Calculated properties

crystal & space group & case & method & remark & result \\
\hline
cubic boron arsenide & - & antisite As on the B sublattice, total magnetic moment 1 μB for q = +1 and 0 μB for q = 0 & HISS & such barriers missed their lab check, and real ones can be far lower & ΔE_b for e⁻ capture (Marcus), initial charge state +1 0.93 eV \\
bare monoclinic ZrO2(-111) & - & ordered monolayer of the thiol C6HF5S (R-SH → RS* + H*, R = pentafluorophenyl, H* on a surface anion) & rev-vdW-DF2 & not checked against measurements; a small difference, which magnifies errors & reaction energy per additional molecule as coverage goes from 2.25 to 3.38 nm⁻² (negative if favourable) -0.7 eV \\
AlAs (F-43m) with Si on 3.12% of the As sites (6.8×10²⁰ cm⁻³) & - & periodic array of neutral dopants, at the undoped r2SCAN lattice, no spin-orbit coupling & LAK on r2SCAN geometries & not checked against measurements & E_V − E_F 0.119 eV; depth of the Fermi level below the CBM 2.160 eV \\
beta-silicon nitride & P63/m & substitutional Ag impurity at the Si site, charge -2, spin 1/2, about Cs symmetry, nucleus: Si with 4 N at 1.67 to 1.74 Å, 3.06 Å from the atom with the most spin & r2SCAN on HSE06 geometries & the isotropic part lacks core polarization & ²⁹Si isotropic hf coupling (A_xx + A_yy + A_zz)/3 7.42 MHz; axial spin-dipolar term b of the ²⁹Si A-tensor (A∥ = a_iso + 2b) -1.98 MHz \\